Computed values

With PBE+D3(BJ), we obtain for BiBr3 (P-31m) (remark: without LO-TO splitting) a highest optical phonon frequency at Γ of 165 cm-1.